PBEsol, from the optical spectrum predicts that Cs2Cu5LiSe6 (P4_2/nnm) (wavelength: 555, thickness: 200) has an ωp,intra of 2.16 eV.
r2SCAN+rVV10 predicts that ordered Hg0.25Cd0.75Se (P6_3mc) has a crystal density of 6.20 g/cc, an energy above the convex hull of competing phases of 11 meV per atom and a cohesive energy of 2.54 eV/atom.